Simulation summary

Ca$_2$Ge$_3$O$_8$ [R$\bar{3}$m], temperature: 300 / DFT (r2SCAN) / r2SCAN BTE lattice thermal conductivity along c at 300 K 12.29 W/(m·K)
CuZnAuSiTe$_4$ [I$\bar{4}$], temperature: 300 / DFT (r2SCAN) / r2SCAN BTE lattice thermal conductivity along c at 300 K 0.84 W/(m·K)
stannite Cu$_2$CdSiTe$_4$, temperature: 300 / DFT (r2SCAN) / r2SCAN BTE lattice thermal conductivity along c at 300 K 4.21 W/(m·K)
gallium arsenate [Cmmm], temperature: 300 / DFT (r2SCAN) / r2SCAN BTE lattice thermal conductivity along c at 300 K 41.34 W/(m·K)
Cs$_2$BiSb [P2$_1$2$_1$2$_1$], temperature: 300 / r²SCAN+rVV10 / r2SCAN BTE lattice thermal conductivity along c at 300 K 0.24 W/(m·K)
Be$_2$TeSe [P$\bar{4}$m2], temperature: 300, grain: 20 / r²SCAN+rVV10 / r2SCAN BTE lattice thermal conductivity along c at 300 K 40.94 W/(m·K)
2H-cuprous aluminate, temperature: 300 / DFT (r2SCAN) / r2SCAN BTE lattice thermal conductivity along c at 300 K 78.23 W/(m·K); vs measured: CuAlO2 (delafossite, R-3m): thermal conductivity = 3.5 W/(m K) (298 K)
GaAlO$_3$ [R3c], temperature: 300 / DFT (r2SCAN) / r2SCAN BTE lattice thermal conductivity along c at 300 K 19.10 W/(m·K)
behierite (tantalum borate), temperature: 300 / DFT (r2SCAN) / r2SCAN BTE lattice thermal conductivity along c at 300 K 52.12 W/(m·K)
MgBe2O3 [Cmc21], temperature: 300 / DFT (r2SCAN) / r2SCAN BTE lattice thermal conductivity along c at 300 K 39.46 W/(m·K)
ScNb$_3$O$_6$ [P6$_3$22], temperature: 300 / DFT (r2SCAN) / r2SCAN BTE lattice thermal conductivity along c at 300 K 11.62 W/(m·K)
Cd2SeS [P-4m2], temperature: 300, grain: 50 / DFT (r2SCAN) / r2SCAN BTE lattice thermal conductivity along c at 300 K 8.49 W/(m·K) / ratio of polycrystalline to single-crystal lattice thermal conductivity for 50 nm grains at 300 K in r2SCAN 30 %